Calculated properties

According to PET-OMat-S (machine-learned potential), P_{Te} (site 2 of 3) in trigonal Ga4Te3Se (space group P3m1) (1 in 12) (remark: doubtful: it includes the strain energy of another functional's geometry) has a substitutional energy of 0.8 eV.
At the DFT (PBEsol) level, Li_{Cu} in tetragonal CuS (space group P42/mmc) (1 in 16) shows a substitutional energy of -1.3 eV.
According to DFT (PBEsol), Al substituting for Si in CoSi2 (space group I4/mmm) (under -0.8% of biaxial strain in the (001) plane, 1 in 16) has a substitutional energy of 0.4 eV.
According to SevenNet-0 (machine-learned potential), O_{C} (next to 2 Nb and 4 Ta) in orthorhombic TaNbC2 (space group Pmm2) (1 in 16) has a substitutional energy of -2.8 eV.
At the DFT (PBE) level, Si_{P} in rock-salt SnP (space group Fm-3m) (1 in 16) (remark: doubtful: it includes the strain energy of another functional's geometry) shows a substitutional energy of 0.7 eV.
According to DFT (PBEsol), Cl_{Te} in B1 LaTe (1 in 16) has a substitutional energy of 0.2 eV.
According to DFT (PBE), Sb_{Si} in tetragonal HfNi2Si2 (space group I4/mmm) (1 in 10) (remark: doubtful: it includes the strain energy of another functional's geometry) has a substitutional energy of 2.2 eV.
At the DFT (PBE) level, Zr_{Nb} in trigonal NbSiC2 (space group P3m1) (1 in 9) (remark: doubtful: it includes the strain energy of another functional's geometry) shows a substitutional energy of -0.5 eV.